[DFT-PBEsol] orthorhombic TaWGe₄ (Cmmm): enthalpy of formation = -0.17 eV per atom
[SevenNet-0 (machine-learned potential)] Zr2Nb3CN4 (Immm): enthalpy of formation = -1.13 eV per atom